First-principles data

Calculations on the (110) surface of TiZrN2 [P4/mmm] (6.6 Å film) with DFT-r2SCAN (remark: doubtful) yield a mean density of states in a window of roughly ±0.2 eV centred on EF of 0.433 states/eV per atom.
With revPBE, we obtain for MnP-type CoP(0 0 1) surface (13.7 Å thick film) a mean density of states in a window of roughly ±0.2 eV centred on EF of 0.428 states/eV per atom.
With DFT (LDA), we obtain for hcp Ni(10-10) surface (10.6 Å thick film) a mean density of states in a window of roughly ±0.2 eV centred on EF of 1.925 states/eV per atom, a spin polarization P close to the Fermi level of -81.42 % and a maximum local spin moment of 0.684 μB.
With DFT-PBE, we obtain for a film with its surfaces parallel to the (100) planes of ordered W0.5Mo0.5Si2 (thickness ≈ 8 Å, indexed as {001} in the underlying tetragonal cell) a mean density of states in a window of roughly ±0.2 eV centred on EF of 0.559 states/eV per atom.
With DFT (LDA), we obtain for FeSi-type MnSi a mean density of states in a window of roughly ±0.2 eV centred on EF of 0.683 states/eV per atom, a spin polarization P close to the Fermi level of -40.17 % and a maximum local spin moment of 1.103 μB. In experiments on it, the ordered moment is 0.4 μB (cubic B20, for Mn, helimagnetic ordered state).
With DFT-PBE, we obtain for half-Heusler MnCoSb a mean density of states in a window of roughly ±0.2 eV centred on EF of 0.598 states/eV per atom, an average vF of 3.226 10⁵ m/s, a spin polarization P close to the Fermi level of 84.58 % and a maximum local spin moment of 3.184 μB.
With DFT-PBE, we obtain for tetragonal MoCrAl(1 1 0) surface [#107] (4.3 Å thick film) (remark: doubtful) a mean density of states in a window of roughly ±0.2 eV centred on EF of 1.103 states/eV per atom.
With DFT-r2SCAN, we obtain for tetragonal ThRu2Ge2(1 0 0) surface [#139] (4.2 Å thick film) a mean density of states in a window of roughly ±0.2 eV centred on EF of 0.741 states/eV per atom.
With DFT-PBE, we obtain for a film with its surfaces parallel to the (10-10) planes of FeSe (≈10 Å thick, Se → Te substitution at the outermost Se sites) a mean density of states in a window of roughly ±0.2 eV centred on EF of 1.107 states/eV per atom, a spin polarization P close to the Fermi level of -40.52 % and a maximum local spin moment of 2.011 μB.
With DFT-PBEsol, we obtain for 211 MAX phase Zr2AlC(11-20) surface (4.9 Å thick film) a mean density of states in a window of roughly ±0.2 eV centred on EF of 0.780 states/eV per atom.
Calculations on C54 TiSi2(0 0 1) surface (4.2 Å thick film) with DFT-PBE yield a mean density of states in a window of roughly ±0.2 eV centred on EF of 0.804 states/eV per atom.
Calculations on tetragonal CoAgAl2 [#123] with DFT (LDA) yield a mean density of states in a window of roughly ±0.2 eV centred on EF of 0.361 states/eV per atom, a spin polarization P close to the Fermi level of 0.87 % and a maximum local spin moment of 0.517 μB.